Calculated properties

CCHC(C)O adsorbate on Mo(321) by r2SCAN+rVV10//rev-vdW-DF2 (remark: the same calculation in rev-vdW-DF2 missed its lab check) -> formation energy (gas-phase references: CH₄, H₂O, H₂) 3.29 eV
fluorine interstitial in melt-quenched amorphous InGaZnO₄ (270 K/ps), fluoride when the charge is -1, F bridging In, In and Zn at 2.17, 2.17 and 2.27 Å respectively, Fermi level at the CB minimum, μ_F taken from ½F₂ by DD-PBE0 (remark: a learned potential made the glass; not checked against measurements; one site in one model) -> ΔEf (charge -1) -3.64 eV
RhF adsorbed on Rh(111) precovered with 15.9 Si per nm², 1.01 nm² cell by RPBE//rev-vdW-DF2 (remark: the same calculation in rev-vdW-DF2 missed its lab check on clean surfaces) -> E_f [reference phases: Rh(s), HF(g), H₂(g)] -0.62 eV, adsorption energy penalty vs. the clean surface (positive = weaker binding) -1.62 eV
CH₃CHCHC adsorbate on Ru(101̄1) by RPBE//rev-vdW-DF2 (remark: the same calculation in rev-vdW-DF2 missed its lab check) -> formation energy ΔEf with respect to gaseous CH₄ and H₂ 3.67 eV
Ru(C6H6) adsorbed on Ru/Si-terminated CsCl-type RuSi(110) by RPBE//rev-vdW-DF2 (remark: the same calculation in rev-vdW-DF2 missed its lab check) -> E_f [reference phases: Ru(s), CH₄(g), H₂(g)] 7.25 eV
NH adsorbed on a (111) iridium surface already carrying 5.8 NH per square nanometer, slab cell with a surface area of 1.03 nm² by r2SCAN+rVV10//rev-vdW-DF2 (remark: the same calculation in rev-vdW-DF2 missed its lab check on clean surfaces) -> formation energy ΔEf with respect to gaseous NH₃ and H₂ 0.62 eV, adsorption energy penalty vs. the clean surface (positive = weaker binding) 0.86 eV